First-principles data

Within optB88-vdW//rev-vdW-DF2, the reaction SiH3N(CH3)2* → SiH2N(CH3)2* + H* on Si-terminated IrSi(011) (axes b < a < c) precovered with 2.5 CH2CHCH2 per nm² (1.57 nm² cell) (remark: the same calculation in rev-vdW-DF2 missed its lab check on clean surfaces' barriers; the layer rearranges into a higher form than its reference, and a lower one may exist; it may split as it lands) is found to have an activation energy from the adsorbed reactant of 0.15 eV.
Within r2SCAN+rVV10//rev-vdW-DF2, SiHCl₃* → SiHCl₂* + Cl* on F-precovered, Si-terminated NbSi₂(101̄2) (16.3 F/nm²) (surface cell area 1.53 nm²) (remark: the same calculation in rev-vdW-DF2 missed its lab check on clean surfaces' barriers; the surface itself rearranges; the layer has a lower arrangement that the search missed; the barrier may be too high, as the path starts above the reactants' lowest state; the layer rearranges into a higher form than its reference, and a lower one may exist; may include a further rebuilding of the surface) is found to have an activation energy from the adsorbed reactant of 4.46 eV.
Within r2SCAN+rVV10//rev-vdW-DF2, the reaction Cu(hfac)(cod)* → Cu(cyclo[CH2CH2CHCHCH2CHCHCH])(hfac)* + H* on Al-terminated θ-CuAl2(001) precovered with 13.7 H per nm² (1.83 nm² cell, cod: 1,5-cyclooctadiene, hfac: hexafluoroacetylacetonate) (remark: the same calculation in rev-vdW-DF2 missed its lab check on clean surfaces' barriers; the surface itself rearranges; the layer rearranges into a higher form than its reference, and a lower one may exist; an adsorbed state may be short-lived; it may split as it lands; may include a further rebuilding of the surface) is found to have an activation energy from the adsorbed reactant of 2.12 eV.
the reaction CH3F* → CH3* + F* on Ir(100) was studied in RPBE//rev-vdW-DF2 (remark: the reactant is unbound in this method, so this means little), where its activation energy from the adsorbed reactant equals 1.70 eV.
the reaction CH3CH(CH3)OH* → CH3CH(CH3)O* + H* on Pt(111) was studied in r2SCAN+rVV10//rev-vdW-DF2 (remark: the same calculation in rev-vdW-DF2 missed its lab check), where its activation energy from the adsorbed reactant equals 0.83 eV and its transition-state level on the energy profile, with the gas-phase reactant as zero equals -0.12 eV.
the reaction Co(tmeda)Cl2* → Co(CH3N(CH3)CH2CHN(CH3)CH3)Cl2* + H* on Si-terminated CoSi2(111) precovered with 6.1 I per nm² (1.49 nm² cell, tmeda: tetramethylethylenediamine) was studied in r2SCAN+rVV10//rev-vdW-DF2 (remark: the same calculation in rev-vdW-DF2 missed its lab check on clean surfaces' barriers; an adsorbed state may be short-lived; the barrier may be too high, as the path starts above the reactants' lowest state; the layer rearranges into a higher form than its reference, and a lower one may exist; the search may have missed a lower arrangement of the layer), where its activation energy from the adsorbed reactant equals 2.23 eV.
SiClI₃(ads) → SiI₃(ads) + Cl(ads) on hexagonal MoSi₂(101̄1) (Si termination) was studied in rev-vdW-DF2 (remark: this method missed its lab check; the surface itself rearranges), where its activation energy from the adsorbed reactant equals 0.86 eV and its transition-state level on the energy profile, with the gas-phase reactant as zero equals 0.14 eV.
Al(CH₂CHCH₂)(N(CH₃)₂)* decomposition to Al(CH₂CHCH₂)* and N(CH₃)₂* on the aluminum-terminated (101̄1) surface of Ni₂Al₃ was studied in rev-vdW-DF2 (remark: this method missed its lab check), where its activation energy from the adsorbed reactant equals 0.81 eV.
Within optB88-vdW//rev-vdW-DF2, the reaction Rh(MeCp)(chd)* → Rh(cyclo[C(CH2)CHCHCHCH])(chd)* + H* on Rh(211) (chd: 1,3-cyclohexadiene) (remark: the same calculation in rev-vdW-DF2 missed its lab check; an adsorbate's ring lies on the surface, and has nearly left its metal) is found to have an activation energy from the adsorbed reactant of 0.55 eV.
Within RPBE//rev-vdW-DF2, the dissociation of adsorbed CHCHC(C)CHCH into adsorbed CHCHCCHCH and adsorbed carbon on the Si-terminated HfSi(210) surface (axis setting b < c < a) (remark: the surface itself rearranges) is found to have an activation energy from the adsorbed reactant of 0.92 eV.
Within RPBE//rev-vdW-DF2, H loss from adsorbed Si₃H₈ to give SiH₃SiH₂SiH₂* and H* on the Ni/Si termination of NiSi(111) after preadsorption of 6.9 Cl atoms nm⁻² (surface cell area 1.16 nm²) (remark: an adsorbed state may be short-lived; the reactant is unbound in this method, so this means little) is found to have an activation energy from the adsorbed reactant of 0.40 eV.
the reaction Si2H6* → 2 SiH3* on Si-terminated C54-TiSi2(111) precovered with 10.3 CH3 per nm² (1.36 nm² cell) was studied in optB88-vdW//rev-vdW-DF2 (remark: the same calculation in rev-vdW-DF2 missed its lab check on clean surfaces' barriers; the surface itself rearranges; the layer rearranges into a lower form than its reference; an adsorbed state may be short-lived; the layer has a lower arrangement that the search missed; the barrier may be too high, as the path starts above the reactants' lowest state; the program warned about an electronic state; counts from the reactant's rearranged layer; the top may be too high, as its layer is in a higher form than the reactant's; may include a further rebuilding of the surface; the barrier may be too low, as DFT didn't follow the whole path), where its activation energy from the adsorbed reactant equals 3.53 eV.
Within rev-vdW-DF2, SiH₂Cl₂* → SiHCl₂* + H* on Cl-precovered, Si-terminated NiSi₂(111) (8.7 Cl/nm²) (surface cell area 1.15 nm²) (remark: this method missed its lab check on clean surfaces' barriers; the surface itself rearranges) is found to have an activation energy from the adsorbed reactant of 1.93 eV and a transition-state level on the energy profile, with the gas-phase reactant as zero of 1.68 eV.
Within rev-vdW-DF2, the elementary step Si₃H₈* → SiH₃SiH₂SiH₂* + H* on tetragonal WSi₂(112) (Si termination) with N(CH₃)₂ pre-adsorbed at 4.0 per nm² (surface cell area 1.24 nm²) (remark: this method missed its lab check on clean surfaces' barriers) is found to have an activation energy from the adsorbed reactant of 0.74 eV, a reverse reaction barrier with respect to separately adsorbed products of 1.36 eV, a transition-state level on the energy profile, with the gas-phase reactant as zero of 0.31 eV and a change in apparent activation energy relative to the clean surface, both measured from the gas phase of 0.60 eV.
the Ru(C₂H₅)F₄* fragmentation step giving RuF₄* + C₂H₅* on a RuAl(110) slab with an Al/Ru mixed termination was studied in RPBE//rev-vdW-DF2 (remark: only an estimate, as no saddle converged), where its activation energy from the adsorbed reactant equals 1.57 eV.
Within RPBE//rev-vdW-DF2, the reaction MoHCp(CO)3* → MoHCp(CO)2* + CO* on Mo(110) precovered with 9.1 CO per nm² (surface cell area 1.75 nm²) (remark: the saddle has no imaginary mode on a rigid slab) is found to have an activation energy from the adsorbed reactant of 0.20 eV and a change in apparent activation energy relative to the clean surface, both measured from the gas phase of 2.49 eV.
the reaction Ni(CH2CHCH2)(Cp)* → Ni(Cp)* + CH2CHCH2* on Ni-terminated δ-Ni2Si(100) (axes b < a < c) was studied in RPBE//rev-vdW-DF2 (remark: an adsorbate's ring lies on the surface, and has nearly left its metal; the saddle is mainly another motion than the bond's breaking), where its activation energy from the adsorbed reactant equals 0.14 eV.
the surface reaction MoOCl₄* → MoOCl₃* + Cl* over Si-terminated Mo₃Si(110) with a preadsorbed Cl density of 7.4 per nm² (surface cell area 1.35 nm²) was studied in optB88-vdW//rev-vdW-DF2 (remark: the same calculation in rev-vdW-DF2 missed its lab check on clean surfaces' barriers; the layer rearranges into a higher form than its reference, and a lower one may exist; only an estimate, as no saddle converged), where its activation energy from the adsorbed reactant equals 1.49 eV.
Within optB88-vdW//rev-vdW-DF2, the reaction Ru(CH3)Cp(CO)2* → Ru(CH2)Cp(CO)2* + H* on Ru(0001) precovered with 7.5 NH per nm² (1.59 nm² cell) (remark: the same calculation in rev-vdW-DF2 missed its lab check on clean surfaces' barriers; the layer has a lower arrangement that the search missed) is found to have an activation energy from the adsorbed reactant of 1.14 eV, a transition-state level on the energy profile, with the gas-phase reactant as zero of -0.88 eV and a change in apparent activation energy relative to the clean surface, both measured from the gas phase of 1.37 eV.
the fragmentation of adsorbed Al(C₂H₅)₃Cl into Al(C₂H₅)₂Cl and C₂H₅ adspecies on Al-terminated NiAl(100) was studied in RPBE//rev-vdW-DF2, where its activation energy from the adsorbed reactant equals 0.25 eV.
Within rev-vdW-DF2, the reaction Ta(NH2)Cp(CO)2* → TaCp(NH)(CO)2* + H* on N-terminated ε-TaN(10-11) (remark: this method missed its lab check) is found to have an activation energy from the adsorbed reactant of 0.36 eV.
the transfer of one chlorine atom from RhCl₃* to the surface, leaving RhCl₂*, on RhAl(110) (Al/Rh-terminated, 7.9 preadsorbed CH₃/nm²) (surface cell area 1.01 nm²) was studied in optB88-vdW//rev-vdW-DF2 (remark: the same calculation in rev-vdW-DF2 missed its lab check on clean surfaces' barriers; an adsorbed state may be short-lived), where its activation energy from the adsorbed reactant equals 0.39 eV.
Within rev-vdW-DF2, the reaction CoO(EtCp)* → Co(EtCp)* + O* on Co(0001) (remark: this method missed its lab check) is found to have an activation energy from the adsorbed reactant of 0.47 eV.
Within r2SCAN+rVV10//rev-vdW-DF2, scission of a ring bond in cyclo[CCHCHCHCHCH]*, yielding CHCHCHCHCCH*, on W(110) (remark: the same calculation in rev-vdW-DF2 missed its lab check) is found to have an activation energy from the adsorbed reactant of 0.62 eV.
Within optB88-vdW//rev-vdW-DF2, the decomposition of chemisorbed or physisorbed HCN to surface-bound CH and N on Si/Ti-terminated Ti₅Si₃(0001) (remark: the same calculation in rev-vdW-DF2 missed its lab check; the program warned about an electronic state) is found to have an activation energy from the adsorbed reactant of 1.51 eV and a transition-state level on the energy profile, with the gas-phase reactant as zero of -2.55 eV.
the reaction Pt(CH3)3(Cp)* → Pt(CH3)2(Cp)* + CH3* on Si-terminated PtSi(011) (axes b < a < c) precovered with 5.7 I per nm² (1.58 nm² cell) was studied in rev-vdW-DF2 (remark: this method missed its lab check on clean surfaces' barriers; the surface itself rearranges), where its activation energy from the adsorbed reactant equals 1.11 eV and its transition-state level on the energy profile, with the gas-phase reactant as zero equals 0.68 eV.